DFT results

At the r2SCAN+rVV10 level, CF$_{4}$ adsorbed on the bare (110) facet of Mo (coverage 0.89 per nm², intact) shows a shortest non-bonded adsorbate F to surface Mo distance of 3.35 Å and a largest adsorption-induced change in C-F bond length of -0.003 Å.